DFT (r2SCAN) predicts that Sc₂BiO (P4/nmm) has an electric field gradient V_zz at Bi of 3.93 ×10²¹ V/m², a η_Q(Bi) of 0.00, a Bi quadrupolar coupling constant C_Q (absolute value) of 40.1 MHz, a highest zero-field quadrupole resonance frequency of the Bi nuclei of 6.68 MHz, an electric field gradient V_zz at O of -1.85 ×10²¹ V/m² and a η_Q(O) of 0.00.

DFT (r2SCAN) predicts that Ba3Lu2O5Se (P4/mmm) has an electric field gradient V_zz at Lu of 34.7 ×10²¹ V/m², a η_Q(Lu) of 0.00, a Lu quadrupolar coupling constant C_Q (absolute value) of 2932 MHz, a highest zero-field quadrupole resonance frequency of the Lu nuclei of 628 MHz, an electric field gradient V_zz at Se of 7.27 ×10²¹ V/m² and a η_Q(Se) of 0.00.

DFT (r2SCAN) predicts that Y₂MnNi₄Ge₃ (P4̄m2) has an electric field gradient V_zz at Y of -2.70 ×10²¹ V/m², a η_Q(Y) of 0.78, an electric field gradient V_zz at Mn of 0.80 ×10²¹ V/m², a η_Q(Mn) of 0.00, a Mn quadrupolar coupling constant C_Q (absolute value) of 6.35 MHz and a highest zero-field quadrupole resonance frequency of the Mn nuclei of 1.91 MHz.

DFT (r2SCAN) predicts that CaScGaS₄ (Imma) has an electric field gradient V_zz at Ca of -1.44 ×10²¹ V/m², a η_Q(Ca) of 0.90, a Ca quadrupolar coupling constant C_Q (absolute value) of 1.42 MHz, a highest zero-field quadrupole resonance frequency of the Ca nuclei of 0.278 MHz, an electric field gradient V_zz at Sc of -2.23 ×10²¹ V/m² and a η_Q(Sc) of 0.70.

DFT (r2SCAN) gives Ba3Ag3Al (C2/m) an electric field gradient V_zz at Al of 1.16 ×10²¹ V/m², a η_Q(Al) of 0.14, an Al quadrupolar coupling constant C_Q (absolute value) of 4.13 MHz and a highest zero-field quadrupole resonance frequency of the Al nuclei of 1.23 MHz.

DFT (r2SCAN) predicts that MgAu₂Bi (P4/mmm) has an electric field gradient V_zz at Mg of 1.05 ×10²¹ V/m², a η_Q(Mg) of 0.00, a Mg quadrupolar coupling constant C_Q (absolute value) of 5.05 MHz, a highest zero-field quadrupole resonance frequency of the Mg nuclei of 1.51 MHz, an electric field gradient V_zz at Bi of -7.82 ×10²¹ V/m² and a η_Q(Bi) of 0.00.

DFT (r2SCAN) predicts that Ag₃Bi₃NpS₈ (R3̄m) has an electric field gradient V_zz at Ag of -1.35 ×10²¹ V/m², a η_Q(Ag) of 0.64, an electric field gradient V_zz at Bi of -3.78 ×10²¹ V/m², a η_Q(Bi) of 0.37, a Bi quadrupolar coupling constant C_Q (absolute value) of 38.6 MHz and a highest zero-field quadrupole resonance frequency of the Bi nuclei of 6.35 MHz.

DFT (r2SCAN) predicts that Zr₃Rh₂IrAl₃ (P6̄2m) has an electric field gradient V_zz at Zr of 1.49 ×10²¹ V/m², a η_Q(Zr) of 0.15, a Zr quadrupolar coupling constant C_Q (absolute value) of 6.36 MHz, a highest zero-field quadrupole resonance frequency of the Zr nuclei of 1.90 MHz, an electric field gradient V_zz at Rh of 16.6 ×10²¹ V/m² and a η_Q(Rh) of 0.00.